Simulation summary

Compound & Symmetry & System & Theory & Frequency of the lowest Γ-point optical mode (negative values denote imaginary frequencies) [1/cm] \\
\hline
Sc2CdSnO6 (scandium cadmium tin oxide) & P-6m2 & - & MACE-MPA-0+D3(BJ) (machine-learned potential) & -223.4 \\
Ca2ZnO2Cl2 & I4/mmm & at 10 GPa & DFT-PBEsol & 122.2 \\
Pd3Ge2 & P-6m2 & - & PET-OMat-S (machine-learned potential) & -28.62 \\
Pb2OSe & P-4m2 & on the lattice of Pb2OS & DFT (LDA) & -140.6 \\
ordered AlP0.5Sb0.5 & P-4m2 & - & DFT-PBE & 97.73 \\
PbZnTe2 (lead zinc telluride) & - & free-standing 2D crystal, +1% biaxial strain in its plane & PET-MAD-S 1.6 (machine-learned potential) & 22.25 \\
PbO (lead oxide) & - & free-standing 2D crystal, +0.5% biaxial strain in its plane & DFT-PBE & 75.53 \\
InGaZnO4 & R3m & -2.4% biaxial strain in the (0001) plane & SevenNet-l3i5 (machine-learned potential) & 82.11 \\
scrutinyite (PbO2) & - & +1% biaxial strain in the (100) plane & PET-OMAD-S+D3(BJ) (machine-learned potential) & 70.77 \\
MgI2 (magnesium iodide) & - & free-standing 2D crystal, +0.8% uniaxial strain in its plane, at right angles to a shortest lattice vector & DFT-PBEsol & 62.23 \\
intermetallic CoAuSn8 & C222 & - & DFT-PBE & 42.00 \\
ordered Si0.5Ge0.5 & Pmna & -2% biaxial strain in the (001) plane & Tersoff (force field) & 119.3 \\
La3YN (lanthanum yttrium nitride) & Pm-3m & - & MACE-MPA-0 (machine-learned potential) & 59.55 \\
intermetallic TiW & P21/m & +1.5% biaxial strain in the (001) plane & DFT-PBEsol & 129.4 \\
NbSe2 & - & sheet, -2.4% biaxial strain in its plane & DFT-PBEsol & 128.3 \\
AlGaPSb & R3m & +1% biaxial strain in the (0001) plane & MACE-MPA-0 (machine-learned potential) & 69.82 \\